DFT results

Formula  Symmetry  System  Theory  Remark  γ_surf [J/m²]  experiment
Ir2ZnSi2  P-3m1  (0001) surface, 16.5 Å film  WC  doubtful: it includes the strain energy of another functional's geometry  1.5  -
Ru3Rh  Cmcm  (001) surface, 4.3 Å film  PET-OMAD-S (machine-learned potential)  -  2.4  -
delafossite CuGaO2  -  (11-20) surface, 5.9 Å film  optB88-vdW  doubtful: it includes the strain energy of another functional's geometry  1.2  -
In2GaAl2As5  R3m  (11-20) surface, 6.2 Å film  AM05  doubtful: it includes the strain energy of another functional's geometry  0.6  -
Pd7Ga3  C2/m  (010) surface, 4.1 Å film  vdW-DF  doubtful: it includes the strain energy of another functional's geometry  1.2  -
InI  Cmcm  (010) surface, 18.6 Å film  SCAN  doubtful: it includes the strain energy of another functional's geometry  0.1  -
In2GaAs3  P3m1  (11-20) surface, 8.4 Å film  r2SCAN  doubtful: it includes the strain energy of another functional's geometry  0.6  -
Pb2SSe  P4/nmm  (100) surface, 6.4 Å film  PET-OMat-S (machine-learned potential)  -  0.4  -
t-ZrO2  -  (100) surface, 10.8 Å film  PBE  doubtful: it includes the strain energy of another functional's geometry  1.0  ZrO2 (tetragonal, P42/nmc): mean surface energy 0.9 J/m² (powder, nanostructure, surface enthalpy, nanocrystalline, area from XRD crystallite size, oxide melt solution calorimetry)
wurtzite CdS  P63mc  (10-10) surface, 14.3 Å film  PBE  doubtful: it includes the strain energy of another functional's geometry  0.3  -
RuNiGe2  P21/m  (001) surface, 18.9 Å film  PBE  doubtful: it includes the strain energy of another functional's geometry  1.5  -
Ta2WSi6  C222  (001) surface, 6.5 Å film  MACE-MPA-0 (machine-learned potential)  -  2.1  -